DFT results

rev-vdW-DF2 predicts that a single As-for-Si substitution 3.3 Å under the mixed Ni–Si termination of NiSi(010) (indexed with b < a < c) has a height h of As above the top atoms of the bare surface of -3.27 Å, a distance of As from the ideal lattice position of 0.04 Å, a nearest As–Ni separation of 2.31 Å, a nearest As–Si separation of 2.74 Å, a net Bader charge of As of -0.04 e and a maximum displacement of the host atoms of 0.11 Å.